Calculated properties

LAK ΔSCF on r2SCAN geometries gives an O atom (neighbours Ga at 1.80 Å (which has 3 O), Zn at 2.06 Å (4 O), Zn at 2.11 Å (4 O), Zn at 2.16 Å (4 O); 2.41 Å from the defect) at an O vacancy (charge +2; the missing O was bonded to 2 Ga and 1 Zn; nearest metals Ga at 1.9 Å, Zn at 2.2 Å, Zn at 3.3 Å, Zn at 3.5 Å and Zn at 3.5 Å) in amorphous Ga-Zn-O with Ga:Zn = 1:5 (remark: not checked against measurements; a learned potential made the glass; includes a lasting rearrangement of the glass; without the cell's charged background, about 0.2 eV higher per unit of positive charge) an O 1s core-level shift (CLS) from the mean O binding energy in the pristine film of 0.59 eV.
ωB97M-V//r2SCAN+rVV10 predicts that PH₃ on α-quartz SiO₂(0001) with 9.7 F per nm² (molecular adsorbate, areal density 0.70 nm⁻²) (remark: not checked against measurements) has an E_slab+ads − E_slab − E_ads,free of -0.21 eV.
HSE06 predicts that monoclinic HfO₂ (P21/c) alloyed with Mg and Mo at 6.25% and 6.25% of the metal sites, respectively (unstressed, disorder represented by a single Hf₂₈Mg₂Mo₂O₆₄ quasirandom cell) (remark: not checked against measurements) has a one third of the trace of the optical dielectric tensor of 4.40.
r2SCAN+rVV10 gives the band of the rock of CH2 bonded to C and N (mixed with the rock of CH3 bonded to C; the lower in wavenumber of 2 such; 4 modes per cell) at the reacting site after the step Hf(NEtMe)4 → Hf(NEtMe)3* + NEtMe* on bare Ge(100), with buckled dimers (p(2×2)) (1.3 nm² cell) (remark: the product may have lower forms) a band composition (share of the assigned motion) of 45 %.
r2SCAN+rVV10 predicts that Pt adatom on freestanding monolayer 1T-ZrSe₂ (remark: such values missed their lab check) has an acceptor ionization energy (0/−1) of 0.89 eV, a (0/−1) charge transition level below the CBM of -0.05 eV and a charge-state transition energy E(0/-1) on the absolute vacuum scale of -5.10 eV.
r2SCAN-D4/SMD//B3LYP-D4 with no outer waters gives the aqueous equilibrium [Sn(C3H2O4)(OH)2(H2O)2] + C3H4O4 ⇌ [Sn(C3H2O4)2(H2O)2] + 2 H2O (ligand, in any protonation state: malonate) (remark: not checked against measurements, and ωB97M-V/SMD's mean absolute error on binding constants is 9.3 log units) a common logarithm of the reaction equilibrium constant at 25 °C of 1.4.
LDA gives Al₀.₇₅Sc₀.₂₅N:Si with compensating cation vacancies, layered hexagonal with the layers fixed flat, cation-site fractions 6.25% Si and 2.08% vacant (in-plane cell vectors of the wurtzite phase's (0001) plane scaled by -2% biaxial strain, one special quasi-random Al₃₂Sc₁₂Si₃N₄₈ cell) (remark: not checked against measurements) a lattice parameter a of 3.130 Å and a unit-cell dimension along the c axis of 4.534 Å.
CCSD(T)//ωB97X-D3(BJ) predicts that the gas-phase electron-impact dissociative ionization (SiCl₃)₂O + e⁻ → SiCl₃⁺ + SiCl₃O + 2e⁻ (parent molecule: hexachlorodisiloxane) (remark: not checked against measurements) has a thermochemical threshold at 0 K of 13.86 eV.